{"compound": "Nb solute atom at the Σ9 (221) symmetric tilt grain boundary about the [1-10] axis in body-centred cubic Mo", "system": "substitutional at a Mo site 2.3 Å from the GB plane, one solute per 0.89 nm²", "method": "r2SCAN meta-GGA", "remark": "this method missed its lab check", "segregation energy from a substitutional site in bulk Mo (negative if bound) [eV]": -0.01}